Simulation summary

We ran PBE0-D3(BJ)/SMD//B3LYP-D4 with no outer waters on the reaction of [RhCl2(H2O)4]⁺ with Cl⁻ in water to give dissolved [RhCl3(H2O)3] and H2O (remark: the same calculation in ωB97M-V/SMD missed its lab check; the method's mean absolute error on like measurements is 10.0 log units) and found that its log K for binding at 25 °C is 11.2.

We ran PBE0-D3(BJ)/SMD//B3LYP-D4 with no outer waters on the stepwise complex formation reaction [Fe(H2O)6]²⁺ + I⁻ ⇌ [FeI(H2O)5]⁺ + H2O in aqueous medium (remark: the same calculation in ωB97M-V/SMD missed its lab check; the method's mean absolute error on like measurements is 10.0 log units) and found that its log K for binding at 25 °C is 3.5.